First-principles data

formula  case  method  remark  result
initially bare W(110), then modified (added Cl: 4.7 per nm²)  recoil ejection of WCl from the surface, kick along the outward normal to the group WCl as a whole with ligands that it shared with its neighbours, which has 10 W-W, 1 W-Cl and 2 Cl-W bonds to the surface and whose W lies 1.83 Å below the highest atom, 0.85 nm² cell at 0 K  r2SCAN+rVV10 on r2SCAN geometries  the same calculation in r2SCAN missed its lab check on differences between elements' cohesive energies  unrelaxed removal energy of neutral WCl (all atoms fixed) 10.94 eV
Si(111) with an on-top H monolayer (one per top Si) plus an additional 5.2 HCl per nm²  recoil ejection of SiCl3 from the surface, surface-normal impulse toward the vacuum on all of SiCl3, linked to the slab by 1 Si–Si bond, its Si located 1.72 Å below the uppermost atom, 1.15 nm² cell at 0 K  r2SCAN meta-GGA  this method missed its lab check on differences between elements' cohesive energies  unrelaxed removal energy of neutral SiCl3 (all atoms fixed) 3.09 eV
α-quartz SiO2(0001) with 9.7 geminal silanols per nm²  recoil ejection of OH from the surface, whole OH group kicked along the outward surface normal, 1 O–Si bond to the surface, group's O atom 0.01 Å below the topmost atom, 1.44 nm² cell, 0 K  RPBE on r2SCAN geometries  not checked against measurements  unrelaxed removal energy of neutral OH (all atoms fixed) 5.85 eV
β-Si3N4(0001) with OH and NH coverages of 6.0 and 6.0 nm⁻²  recoil ejection of Si(OH) from the surface, T = 0 K, supercell area 1.50 nm², outward normal recoil of the whole Si(OH) species, with its Si atom 1.31 Å deeper than the topmost atom and 3 Si–N bonds to the surface  PBEsol on r2SCAN geometries  not checked against measurements  unrelaxed removal energy of neutral Si(OH) (all atoms fixed) 13.36 eV
(111)-oriented copper with 6.1 × 10¹⁴ chlorine atoms/cm² added to its bare surface  recoil ejection of Cl from the surface, outermost Cl atom with 3 Cl-Cu bonds to the surface, recoil along the outward surface normal, 0.66 nm² cell, 0 K  PBEsol on r2SCAN geometries  the same calculation in r2SCAN missed its lab check on differences between elements' cohesive energies  unrelaxed binding energy of Cl (cost of removal as a neutral atom, all atoms fixed) 3.69 eV
Si0.5Ge0.5(100)-(2×1), with one Cl on each dimer atom  recoil ejection of Cl from the surface, kick 25° from the outward normal at a random open azimuth to the Cl atom, which has 1 Cl-Ge bond to the surface and is outermost, 1.22 nm² cell at 0 K  PBEsol on r2SCAN geometries  not checked against measurements  unrelaxed binding energy of Cl (cost of removal as a neutral atom, all atoms fixed) 3.80 eV
bare α-Al2O3(0001)  recoil ejection of Al from the surface, aluminum at a depth of 1.01 Å from the slab's highest atom, attached through 6 Al–O bonds, recoiling perpendicularly outward, 0 K, 1.37 nm² cell  r2SCAN+rVV10 on r2SCAN geometries  not checked against measurements  unrelaxed binding energy of Al (cost of removal as a neutral atom, all atoms fixed) 17.02 eV
single MoS2 sheet  recoil ejection of S from the surface, kick 25° from the outward normal at a random open azimuth to the S atom, which has 3 S-Mo bonds to the surface and is outermost, 1.40 nm² cell at 0 K  r2SCAN meta-GGA  not checked against measurements  unrelaxed binding energy of S (cost of removal as a neutral atom, all atoms fixed) 6.03 eV
pristine aluminum (100) surface  recoil ejection of Al from the surface, kick along the outward normal to the Al atom, which has 8 Al-Al bonds to the surface and is outermost, 1.27 nm² cell at 0 K  r2SCAN+rVV10 on r2SCAN geometries  the same calculation in r2SCAN missed its lab check on differences between elements' cohesive energies  unrelaxed binding energy of Al (cost of removal as a neutral atom, all atoms fixed) 4.36 eV
bare monoclinic HfO2(-111)  recoil ejection of O from the surface, kick 25° from the outward normal at a random open azimuth to the O atom, which has 2 O-Hf bonds to the surface and is outermost, 1.31 nm² cell at 0 K  PBEsol on r2SCAN geometries  not checked against measurements  unrelaxed binding energy of O (cost of removal as a neutral atom, all atoms fixed) 10.19 eV
bare AlN(10-10)  recoil ejection of N from the surface, kick along the outward normal to the N atom, which has 4 N-Al bonds to the surface and lies 0.84 Å below the highest atom, 0.93 nm² cell at 0 K  HSE06 on r2SCAN geometries  not checked against measurements  unrelaxed binding energy of N (cost of removal as a neutral atom, all atoms fixed) 10.02 eV
fluorinated monoclinic ZrO2(001), with 7.5 bridging F per nm²  recoil ejection of O from the surface, oxygen at a depth of 0.22 Å from the slab's highest atom, attached through 2 O–Zr bonds, recoiling perpendicularly outward, 0 K, 1.07 nm² cell  PBEsol on r2SCAN geometries  not checked against measurements  unrelaxed binding energy of O (cost of removal as a neutral atom, all atoms fixed) 9.79 eV